Simulation summary

According to PBEsol, the (110) surface of rutile MoO2 (P42/mnm) (13.1 Å film) has a net magnetic moment μ of 0.42 Bohr magnetons per atom.